Simulation summary

Within PBE0@PBE, an isolated sheet of Sn$_2$SSe is found to have a calculated direct band gap of 1.939 eV.
Within DFT-PBEsol, Ga$_2$Al$_2$N$_3$Sb (space group Pm, #6) is found to have a near-Fermi-level density of states (DOS, window half-width ≈ 0.2 eV) of 0.166 states/eV per atom.